A neutral palladium monovacancy (next to 4 As) in Zr3Pd3NiAs4 (space group Pm, #6) (33-atom supercell) was studied in TM, where its density of states within about 0.4 eV of the Fermi energy equals 0.317 states/eV per atom.

SrAg6As2 (space group P4/mmm, #123) was studied in MVS, where its density of states within about 0.4 eV of the Fermi energy equals 0.283 states/eV per atom.

Iron replacing copper in MgCu4In (space group F-43m, #216) (1 out of 16) was studied in GGA-PBEsol, where its density of states within about 0.4 eV of the Fermi energy equals 0.469 states/eV per atom, its spin polarization near the Fermi level equals -11.96 %, its total magnetic moment per cell equals 2.387 Bohr magnetons and its largest single-site spin moment (m_max) equals 2.488 Bohr magnetons.

A neutral Ga interstitial in SrCa2Zn2Ga2 (space group R-3m) (28-atom cell) was studied in BLYP, where its density of states within about 0.4 eV of the Fermi energy equals 0.424 states/eV per atom.

Pb substituting for Bi in PtPd4Bi (space group C2/m) (1 in 6) was studied in optB88-vdW, where its density of states within about 0.4 eV of the Fermi energy equals 0.813 states/eV per atom.

Within r2SCAN+SOC, Ca2HfPt4Ga3 (space group P-4m2) is found to have a density of states within about 0.4 eV of the Fermi energy of 0.475 states/eV per atom.

A neutral Fe vacancy (site 2 of 2) in Sr2LaFe3O9 (space group P-3m1) (45-atom cell) was studied in r2SCAN+rVV10, where its density of states within about 0.4 eV of the Fermi energy equals 0.147 states/eV per atom, its spin polarization near the Fermi level equals 1.24 %, its total magnetic moment per cell equals 30.64 Bohr magnetons and its largest single-site spin moment (m_max) equals 3.326 Bohr magnetons.

Within HSE, rhodium replacing gold in β-Ti3Au (1 out of 8) is found to have a density of states within about 0.4 eV of the Fermi energy of 0.701 states/eV per atom.

Within r²SCAN, Ga4Al2N3AsP2 (space group R3, #146) is found to have a density of states within about 0.4 eV of the Fermi energy of 0.067 states/eV per atom.

Within OFR2, Ni5Al3 (space group Cmmm, #65) is found to have a density of states within about 0.4 eV of the Fermi energy of 0.459 states/eV per atom.

Within AM05, γ2-Cr5Al8 is found to have a density of states within about 0.4 eV of the Fermi energy of 0.860 states/eV per atom, a spin polarization near the Fermi level of -0.40 % and a largest single-site spin moment (m_max) of 0.760 Bohr magnetons.

Silicon replacing germanium in YNi2GeP (space group I4mm, #107) (1 out of 5) was studied in GGA-PBEsol, where its density of states within about 0.4 eV of the Fermi energy equals 0.506 states/eV per atom.